crystal; system; functional; remark; result
amorphous InGaZnO_x (In/Ga/Zn molar ratio 2/1/2); "Ga atom (bonded to 4 O; 3.61 Å from the defect) at interstitial H (charge -1; as H on metal; nearest metals Zn at 1.7 Å, In at 1.8 Å, In at 2.4 Å, In at 3.1 Å and Zn at 3.6 Å)"; r2SCAN; "not checked against measurements; a learned potential made the glass; usually not the lowest form at this charge; without the cell's charged background, about 0.2 eV higher per unit of positive charge; with the core hole its sign may differ"; "initial-state Ga 1s binding-energy shift (relative to its element's mean in the defect-free film) -0.42 eV; initial-state Ga 1s binding-energy shift (relative to the same atom without the defect) -0.28 eV"
amorphous In-Ga-Zn oxide (In:Ga:Zn = 1:3:2); "Ga atom (bonded to 5 O; 3.78 Å from the defect) at interstitial H (charge -1; as H on metal; nearest metals Ga at 1.6 Å, Ga at 2.4 Å, Zn at 2.4 Å, Ga at 2.8 Å and Zn at 2.9 Å)"; r2SCAN; "not checked against measurements; a learned potential made the glass; usually not the lowest form at this charge; includes a lasting rearrangement of the glass; without the cell's charged background, about 0.2 eV higher per unit of positive charge; with the core hole its sign may differ"; "initial-state Ga 1s binding-energy shift (relative to its element's mean in the defect-free film) 0.17 eV; initial-state Ga 1s binding-energy shift (relative to the same atom without the defect) 0.14 eV"
amorphous InGaZnO4 of low density (5.53 g/cm³); "Ga atom (neighbours O at 1.81, 1.84, 1.86 and 1.87 Å; nearest metal Zn at 2.88 Å), defect-free, quenched sample 4"; r2SCAN; "not checked against measurements; a learned potential made the glass"; initial-state Ga 1s binding-energy shift (relative to its element's mean in the defect-free film) -0.34 eV
amorphous indium-gallium oxide (1:5 In:Ga); "Ga atom (bonded to 6 O; 2.97 Å from the defect) at interstitial H (charge -1; as a hydroxyl; nearest metals Ga at 2.5 Å, In at 2.6 Å, Ga at 2.7 Å, Ga at 3.0 Å and Ga at 3.1 Å)"; r2SCAN; "not checked against measurements; a learned potential made the glass; metals trap two of the electrons, and in HSE06 such forms are almost never as stable as charge +1; without the cell's charged background, about 0.2 eV higher per unit of positive charge; with the core hole its sign may differ"; "initial-state Ga 1s binding-energy shift (relative to its element's mean in the defect-free film) -0.17 eV; initial-state Ga 1s binding-energy shift (relative to the same atom without the defect) 0.05 eV"
amorphous InGaZnO_x (In/Ga/Zn molar ratio 3/1/2); "Ga atom (bonded to 4 O; 2.90 Å from the defect) at an O vacancy holding one H (charge -1; as H on metal; the missing O was bonded to 2 In and 1 Ga; nearest metals Ga at 1.8 Å, In at 2.2 Å, In at 2.4 Å, Ga at 3.4 Å and Zn at 3.5 Å)"; r2SCAN; "not checked against measurements; a learned potential made the glass; it may ionize in a larger cell; metals trap two of the electrons, and in HSE06 such forms are almost never as stable as charge +1; without the cell's charged background, about 0.2 eV higher per unit of positive charge; with the core hole its sign may differ"; "initial-state Ga 1s binding-energy shift (relative to its element's mean in the defect-free film) -0.10 eV; initial-state Ga 1s binding-energy shift (relative to the same atom without the defect) -0.04 eV"
amorphous InGaZnO_x (In/Ga/Zn molar ratio 10/1/1); "Ga atom (neighbours O at 1.82, 1.82, 1.89 and 1.89 Å; nearest metal In at 3.04 Å), defect-free, quenched sample 1"; r2SCAN; "not checked against measurements; a learned potential made the glass"; initial-state Ga 1s binding-energy shift (relative to its element's mean in the defect-free film) 0.44 eV
a-Ga2O3; "Ga atom (bonded to 4 O; 3.93 Å from the defect) at an O vacancy (charge 0; the missing O was bonded to 2 Ga; nearest metals Ga at 1.3 Å, Ga at 1.6 Å, Ga at 3.0 Å, Ga at 3.5 Å and Ga at 3.7 Å)"; r2SCAN; "not checked against measurements; a learned potential made the glass; includes a lasting rearrangement of the glass; with the core hole its sign may differ"; "initial-state Ga 1s binding-energy shift (relative to its element's mean in the defect-free film) -0.09 eV; initial-state Ga 1s binding-energy shift (relative to the same atom without the defect) -0.14 eV"
amorphous indium-gallium oxide (2:1 In:Ga); "Ga atom (bonded to 5 O; to 4 O without the defect; 3.87 Å from the defect) at interstitial H (charge -1; as H on metal; nearest metals In at 1.8 Å, In at 2.2 Å, Ga at 2.3 Å, In at 2.6 Å and Ga at 3.5 Å)"; r2SCAN; "not checked against measurements; a learned potential made the glass; usually not the lowest form at this charge; without the cell's charged background, about 0.2 eV higher per unit of positive charge; with the core hole its sign may differ"; "initial-state Ga 1s binding-energy shift (relative to its element's mean in the defect-free film) 0.02 eV; initial-state Ga 1s binding-energy shift (relative to the same atom without the defect) 0.04 eV"
amorphous In-Ga-Zn oxide (In:Ga:Zn = 4:2:3); "Ga atom (bonded to 4 O; 3.75 Å from the defect) at an O vacancy holding one H (charge +1; as H on metal; the missing O was bonded to 2 In and 1 Ga; nearest metals Ga at 1.7 Å, In at 2.2 Å, In at 2.3 Å, Zn at 2.7 Å and Zn at 3.5 Å)"; r2SCAN; "not checked against measurements; a learned potential made the glass; without the cell's charged background, about 0.2 eV higher per unit of positive charge; with the core hole its sign may differ"; "initial-state Ga 1s binding-energy shift (relative to its element's mean in the defect-free film) 0.22 eV; initial-state Ga 1s binding-energy shift (relative to the same atom without the defect) 0.00 eV"
amorphous gallium-zinc oxide (5:1 Ga:Zn); "Ga atom (bonded to 4 O; 3.82 Å from the defect) at interstitial H (charge +1; as a hydroxyl; nearest metals Ga at 2.4 Å, Ga at 2.6 Å, Ga at 2.6 Å, Ga at 2.8 Å and Ga at 3.4 Å)"; r2SCAN; "not checked against measurements; a learned potential made the glass; includes a lasting rearrangement of the glass; without the cell's charged background, about 0.2 eV higher per unit of positive charge; with the core hole its sign may differ"; "initial-state Ga 1s binding-energy shift (relative to its element's mean in the defect-free film) 0.37 eV; initial-state Ga 1s binding-energy shift (relative to the same atom without the defect) 0.06 eV"
amorphous Ga-Zn oxide (Ga:Zn = 2:1); "Ga atom (bonded to 4 O; 3.70 Å from the defect) at an O vacancy holding one H (charge -1; as H on metal; the missing O was bonded to 2 Ga and 1 Zn; nearest metals Ga at 1.3 Å, Ga at 2.0 Å, Zn at 2.1 Å, Ga at 3.1 Å and Ga at 3.3 Å)"; r2SCAN; "not checked against measurements; a learned potential made the glass; metals trap two of the electrons, and in HSE06 such forms are almost never as stable as charge +1; without the cell's charged background, about 0.2 eV higher per unit of positive charge; with the core hole its sign may differ"; "initial-state Ga 1s binding-energy shift (relative to its element's mean in the defect-free film) 0.08 eV; initial-state Ga 1s binding-energy shift (relative to the same atom without the defect) -0.14 eV"
amorphous InGaZnO_x (In/Ga/Zn molar ratio 1/2/1); "Ga atom (neighbours O at 1.82, 1.85 and 1.86 Å; H at 1.65 Å; nearest metal Ga at 2.98 Å; 1.65 Å from the defect) at an O vacancy holding one H (charge +1; as H on metal; the missing O was bonded to 1 In and 2 Ga; nearest metals Ga at 1.8 Å, In at 1.9 Å, Ga at 2.2 Å, Ga at 3.6 Å and Ga at 3.7 Å)"; r2SCAN; "not checked against measurements; a learned potential made the glass; includes a lasting rearrangement of the glass; without the cell's charged background, about 0.2 eV higher per unit of positive charge; with the core hole its sign may differ"; "initial-state Ga 1s binding-energy shift (relative to its element's mean in the defect-free film) 0.26 eV; initial-state Ga 1s binding-energy shift (relative to the same atom without the defect) 0.15 eV"
amorphous InGaZnO_x (In/Ga/Zn molar ratio 2/1/1); "Ga atom (bonded to 5 O; 3.88 Å from the defect) at an O vacancy holding one H (charge -1; as H on metal; the missing O was bonded to 1 In, 1 Ga and 2 Zn; nearest metals In at 1.8 Å, Zn at 2.0 Å, Zn at 2.3 Å, Ga at 2.7 Å and Ga at 3.5 Å)"; r2SCAN; "not checked against measurements; a learned potential made the glass; it may ionize in a larger cell; metals trap two of the electrons, and in HSE06 such forms are almost never as stable as charge +1; without the cell's charged background, about 0.2 eV higher per unit of positive charge; with the core hole its sign may differ"; "initial-state Ga 1s binding-energy shift (relative to its element's mean in the defect-free film) -0.03 eV; initial-state Ga 1s binding-energy shift (relative to the same atom without the defect) 0.06 eV"